Computed values

* thortveitite-type Ge₂In₂O₇ (C2/m), P_Ge, 1/8 substitution: rVV10 calculated largest spacing between adjacent energy levels near the Fermi level 1.968 eV, calculated E_gap (HOMO-LUMO) 0.000 eV [measured: undoped Ge2In2O7 (C2/m): band gap = 4.43 eV]
* Cl₅Fr₂OTa (100) surface (I4mm), thickness t = 7.1 Å: HISS calculated E_g^dir 4.986 eV
* ordered Mg₀.₅Cd₀.₅S₀.₇₅Te₀.₂₅ (112̄0) surface (R3m), thickness t = 8.4 Å: r2SCAN surface formation energy 0.41 J/m²
* half-Heusler CoGeNb (110) surface, thickness t = 14.0 Å: HSE06 CBM depth below vacuum 4.03 eV
* Pd₂ScTi (P4/mmm): LDA density of electronic states g(E) within roughly 0.2 eV on either side of the Fermi level 1.157 states/eV per atom, average electron speed at the Fermi level 3.149 10⁵ m/s
* N₃ScZr₂, (10-10) film, approx. thickness: 11 Å, orientation: {211} (parent cubic basis): PBEsol density of electronic states g(E) within roughly 0.2 eV on either side of the Fermi level 0.404 states/eV per atom
* AlGa₂Hf₂ (Fdd2), Nᵢ⁰, 30-site supercell, all Δμ = 0 relative to the elemental phases: AM05 (remark: doubtful: it includes the strain energy of another functional's geometry) defect formation energy -1.07 eV
* Br₂INa (112̄0) surface (P6₃/mmc), thickness t = 11.5 Å: PBEsol CBM depth below vacuum 4.48 eV
* Sc2TiZnN (P4/mmm): BEEF-vdW density of electronic states g(E) within roughly 0.4 eV on either side of the Fermi level 0.633 states/eV per atom
* LaY5Sb4As2 (P1): WC density of electronic states g(E) within roughly 0.4 eV on either side of the Fermi level 0.169 states/eV per atom
* TiAlN2 (R-3m), (11-20) surface, 4.3 Å film: r2SCAN surface formation energy 3.25 J/m²
* BPt₂Sr (P3₂12), N_B, 1/9 substitution: HSE06 substitutional energy 1.66 eV
* ordered HfSb₀.₅As₀.₂₅P₀.₂₅ (112̄0) surface (P3̄m1), thickness t = 3.8 Å: PBEsol density of electronic states g(E) within roughly 0.2 eV on either side of the Fermi level 0.596 states/eV per atom
* GaMg₃ (Pmmn), V_Ga⁰, supercell of 32 atoms, under gallium-rich conditions: PBEsol defect formation energy 1.18 eV
* ordered Mg₀.₂₅Zn₀.₇₅S₀.₅Te₀.₅ (Pm): HSE06 calculated largest spacing between adjacent energy levels near the Fermi level 1.661 eV, calculated E_gap (HOMO-LUMO) 1.661 eV
* Mg2Pd3Cu3 (Pmmm), Ag substituting for Cu (next to 4 Cu, 4 Mg and 4 Pd), 1 in 12: r2SCAN density of electronic states g(E) within roughly 0.4 eV on either side of the Fermi level 0.233 states/eV per atom
* C₂Hf₃Sn (P6₃/mmc): r2SCAN lattice parameter a 3.326 Å, cell parameter along the c axis 19.68 Å [measured: a = 3.32, c = 19.61 Å]
* La₃Pt₄Zn₄ (C2/m): r2SCAN lattice parameter a 8.577 Å, cell length b 14.44 Å, cell parameter along the c axis 4.138 Å
* ordered MoSe₁.₅Te₀.₅, V_Te⁰ in a sheet, 36-atom supercell: HSE06 calculated largest spacing between adjacent energy levels near the Fermi level 1.495 eV, calculated E_gap (HOMO-LUMO) 1.495 eV
* PdAuAg4 (C2/m), (100) surface, 4.3 Å film: PBEsol calculated electronic band gap 0.00 eV
* Ge₈SiSn₃ (P3m1), As_Si, 1/4 substitution: HSE06 calculated E_gap (HOMO-LUMO) 0.000 eV
* Ti4Ga5Sn (P4/m), (110) surface, 17.9 Å film: HSE06 (remark: doubtful: it includes the strain energy of another functional's geometry) surface formation energy 2.02 J/m²
* BaAu3In3 (Pmmn): r2SCAN+D3(BJ)-ATM density of electronic states g(E) within roughly 0.4 eV on either side of the Fermi level 0.370 states/eV per atom
* Mo₃Nb₂ (112̄0) surface (R3̄m), thickness t = 9.0 Å: r2SCAN+rVV10 density of electronic states g(E) within roughly 0.2 eV on either side of the Fermi level 0.721 states/eV per atom
* Si4C (I41/amd), Ge substituting for Si (next to 2 C), 1 in 40: HSE06 density of electronic states g(E) within roughly 0.4 eV on either side of the Fermi level 0.046 states/eV per atom
* MgScPt (Pnma), (001) surface, 12.4 Å film: PBEsol density of electronic states g(E) within roughly 0.2 eV on either side of the Fermi level 0.665 states/eV per atom
* AlGaPtSc, (110) film, ~12 Å thick, indexed on the ordered crystal's axes: PBEsol density of electronic states g(E) within roughly 0.2 eV on either side of the Fermi level 0.529 states/eV per atom
* Rh₃Ta₄ (P6/mmm): r2SCAN+SOC density of electronic states g(E) within roughly 0.4 eV on either side of the Fermi level 0.715 states/eV per atom
* SrRh2O6 (P-31m), neutral O interstitial, 27-atom cell: HISS total spin moment per cell 12 Bohr magnetons, largest on-site spin moment 0.973 Bohr magnetons
* GaPtU (P6̄2m): PBEsol density of electronic states g(E) within roughly 0.4 eV on either side of the Fermi level 1.820 states/eV per atom, spin polarisation of the electronic states near the Fermi level 67.62 %, largest on-site spin moment 1.755 Bohr magnetons
* Cu₂Sn (P4/nmm), Cd_Sn, 1/8 substitution: r2SCAN (remark: doubtful) substitutional energy 0.35 eV
* IrPZr₂ (P2₁/m): r2SCAN+SOC density of electronic states g(E) within roughly 0.2 eV on either side of the Fermi level 0.618 states/eV per atom